DFT results

r2SCAN+rVV10 run on melt-quenched amorphous Si–Ba–O–N (31.3 at.% Si, 10.4 at.% Ba, 28.5 at.% O and 29.7 at.% N) (remark: a learned potential made the glass; this method failed its lab check; its conductivities tend to be low) finished: Allen-Feldman thermal conductivity (100 K) = 0.308 W/(m K), Allen-Feldman thermal conductivity (150 K) = 0.445 W/(m K), Allen-Feldman thermal conductivity (200 K) = 0.547 W/(m K), Allen-Feldman thermal conductivity (250 K) = 0.623 W/(m K), Allen-Feldman thermal conductivity (400 K) = 0.758 W/(m K), Allen-Feldman thermal conductivity (500 K) = 0.807 W/(m K)
r2SCAN+rVV10 run on melt-quenched amorphous Al–Ge–B–O (30 at.% Al, 5.1 at.% Ge, 3.9 at.% B and 61 at.% O) (remark: a learned potential made the glass; this method failed its lab check; its conductivities tend to be low) finished: Allen-Feldman thermal conductivity (600 K) = 1.58 W/(m K)
r2SCAN+rVV10 run on melt-quenched amorphous Si–La–Ti–Al–O (17.6 at.% Si, 7.4 at.% La, 6.7 at.% Ti, 3.5 at.% Al and 64.9 at.% O) (remark: a learned potential made the glass; this method failed its lab check; its conductivities tend to be low) finished: Allen-Feldman thermal conductivity (600 K) = 0.891 W/(m K)
r2SCAN with HSE06's shift run on amorphous Si74Al18B8 oxynitride with 48% N (remark: a learned potential made the glass) finished: calculated Tauc gap = 5.326 eV, refractive index at 633 nm = 1.764
r2SCAN+rVV10 run on amorphous Si70N30 at 2.320 g/cm³ (remark: a learned potential made the glass) finished: Cahill-Pohl minimum thermal conductivity at 300 K = 1.2 W/(m K), Cahill-Pohl minimum thermal conductivity at high temperature = 1.5 W/(m K), longitudinal speed of sound = 7.99 km/s, transverse speed of sound = 4.83 km/s
r2SCAN+rVV10 run on melt-quenched amorphous GeSbTe (atomic ratio Ge:Sb:Te = 9:29:62) (remark: a learned potential made the glass) finished: mean Born charge (Ge) = 2.23 e, mean Born charge (Sb) = 3.32 e, mean Born charge (Te) = -1.87 e
r²SCAN run on melt-quenched amorphous La–Hf–Si–Zr–O (13.9 at.% La, 8.9 at.% Hf, 8.6 at.% Si, 4.3 at.% Zr and 64.3 at.% O) (remark: a learned potential made the glass) finished: static dielectric constant = 17.133
r2SCAN+rVV10 run on melt-quenched amorphous Al–Ta–O (27.7 at.% Al, 8.8 at.% Ta and 63.5 at.% O) (remark: a learned potential made the glass; this method failed its lab check; its conductivities tend to be low) finished: Allen-Feldman thermal conductivity (100 K) = 0.414 W/(m K), Allen-Feldman thermal conductivity (150 K) = 0.638 W/(m K), Allen-Feldman thermal conductivity (200 K) = 0.812 W/(m K), Allen-Feldman thermal conductivity (250 K) = 0.943 W/(m K), Allen-Feldman thermal conductivity (400 K) = 1.17 W/(m K), Allen-Feldman thermal conductivity (500 K) = 1.24 W/(m K)
r2SCAN+rVV10 run on melt-quenched amorphous Si–Al–Ca–O–N (26.8 at.% Si, 6.6 at.% Al, 5.4 at.% Ca, 45.9 at.% O and 15.3 at.% N) (remark: a learned potential made the glass) finished: harmonic heat capacity (100 K) = 0.239 J/(g K), harmonic heat capacity (150 K) = 0.393 J/(g K), harmonic heat capacity (200 K) = 0.525 J/(g K), harmonic heat capacity (250 K) = 0.635 J/(g K), harmonic heat capacity (300 K) = 0.727 J/(g K), harmonic heat capacity (400 K) = 0.862 J/(g K)
r2SCAN+rVV10 run on melt-quenched amorphous Si–O–N (37 at.% Si, 40.9 at.% O and 22 at.% N) (remark: a learned potential made the glass) finished: mean Born charge (N) = -2.09 e, mean Born charge (O) = -1.78 e, mean Born charge (Si) = 3.22 e
r2SCAN+rVV10 run on melt-quenched amorphous SbTe (atomic ratio Sb:Te = 42:58) (remark: a learned potential made the glass) finished: density = 5.849 g/cm³, Young's modulus = 20.246 GPa, mean coordination = 2.617, mean bond length = 2.890 Å, formation energy = 0.003 eV/atom
r2SCAN+rVV10 run on melt-quenched amorphous AsTeS (atomic ratio As:Te:S = 12:50:38) (remark: a learned potential made the glass; its conductivities tend to be high) finished: Cahill-Pohl minimum thermal conductivity at 300 K = 0.25 W/(m K), Cahill-Pohl minimum thermal conductivity at high temperature = 0.25 W/(m K), longitudinal speed of sound = 2.19 km/s, transverse speed of sound = 1.17 km/s